Crystal	Case	Theory	Remark	Result
a-InGaZnO4	O atom (bonded to 1 In, 1 Ga and 2 Zn; 3.55 Å from the defect) at interstitial H (charge -1; as a hydroxyl; nearest metals Ga at 2.5 Å, Ga at 2.5 Å, Ga at 2.8 Å, Ga at 2.9 Å and In at 3.0 Å)	r²SCAN	such values missed their lab check; a learned potential made the glass; metals trap two of the electrons, and in HSE06 such forms are almost never as stable as charge +1; includes a lasting rearrangement of the glass	¹⁷O quadrupole coupling C_Q (eQV_zz/h) -2.58 MHz; asymmetry ηQ of the quadrupole coupling tensor 0.35
amorphous 3:2:1 indium-gallium-zinc oxide	O atom (bonded to 1 In and 2 Ga; 3.19 Å from the defect) at an O vacancy (charge +2; the missing O was bonded to 2 In and 1 Ga; nearest metals In at 2.0 Å, In at 2.4 Å, Ga at 2.6 Å, Ga at 3.0 Å and Ga at 3.4 Å)	LAK on r2SCAN geometries	such values missed their lab check; a learned potential made the glass	¹⁷O quadrupole coupling C_Q (eQV_zz/h) 5.30 MHz